orthorhombic MoTi3 (Immm) / r2SCAN / λep: 0.944 / mean free path of electrons at room temperature: 2.015 nm
orthorhombic AlAuMg (Cmcm) / r2SCAN / λep: 0.534 / mean free path of electrons at room temperature: 10.31 nm
monoclinic Zr4CN2O (P2/m), with the lattice vectors of Ti4CN2O / PBEsol / λep: 0.500 / mean free path of electrons at room temperature: 10.42 nm
TiTaRe2 (Pmmm) / r2SCAN / λep: 0.234 / mean free path of electrons at room temperature: 16.31 nm
cubic ZnCu2Ti (Fm-3m) / PBEsol / λep: 0.242 / mean free path of electrons at room temperature: 8.076 nm
AlB2-type TiB2 / PBEsol / λep: 0.115 / mean free path of electrons at room temperature: 40.69 nm
body-centered cubic Mo, -0.5% [110] uniaxial strain / PBEsol / λep: 0.426 / mean free path of electrons at room temperature: 12.84 nm; vs lab value: unstrained Mo (bcc, Im-3m): electron–phonon coupling constant 0.41
VWPd2 (Cmmm) / r2SCAN / λep: 0.561 / mean free path of electrons at room temperature: 4.942 nm
monoclinic AlZnLa (C2/m) / PBEsol / λep: 0.649 / mean free path of electrons at room temperature: 2.964 nm
orthorhombic PtIrSi2 (Pmc21) / r2SCAN / λep: 0.297 / mean free path of electrons at room temperature: 11.26 nm
NbWRuC3 (Cm) / r2SCAN / λep: 0.449 / mean free path of electrons at room temperature: 5.524 nm
cubic Cd2Zn (Fm-3m), with the lattice vectors of ZnSn2 / PBEsol (remark: doubtful: two programs disagree under PBEsol) / λep: 0.787
cubic AlSc3O (Pm-3m) / r2SCAN / λep: 0.406 / mean free path of electrons at room temperature: 4.546 nm
orthorhombic Ti2ZrNbN4 (Pmm2), with the lattice vectors of HfZrTi2N4 / PBEsol / λep: 0.443 / mean free path of electrons at room temperature: 5.060 nm
Ta2SiGe3 (Cm), on the lattice of Mo2SiGe3 / r2SCAN / λep: 0.246 / mean free path of electrons at room temperature: 16.31 nm
orthorhombic AgCdCaBa (Amm2) / r2SCAN / λep: 0.335 / mean free path of electrons at room temperature: 6.611 nm